DFT results

DFT (r2SCAN) gives the (110) facet of Sc2ZrN3 (space group I4/mmm, #139) a specific surface energy of 1.50 J m-2. DFT (r2SCAN) gives the (130) surface of TaVMo4 (space group Cmmm) a specific surface energy of 3.22 J m-2. r2SCAN+rVV10 predicts that the (11-20) facet of Al3IrTe6 (space group P-31c, #163) (remark: perhaps lowered by a distortion) has a specific surface energy of 0.41 J m-2. r2SCAN+rVV10 predicts that the (112) facet of Os5Ga2Si6 (space group I4122, #98) (remark: may be polar) has a specific surface energy of 2.55 J m-2. DFT (r2SCAN) gives the (0001) surface of PbScIn9Hf(BO3)12 (space group P3) (remark: may be polar) a specific surface energy of 0.53 J m-2. DFT (r2SCAN) gives the (10-14) facet of ordered Sn0.5Ge0.5Te (space group R3m, #160) a specific surface energy of 0.19 J m-2. r2SCAN+rVV10 predicts that the (211) facet of Rh5Bi8 (space group C2/m, #12) has a specific surface energy of 0.85 J m-2. DFT (PBEsol) predicts that the (103) facet of Pd2RhTe2Se (space group Pnma, #62) has a specific surface energy of 0.61 J m-2.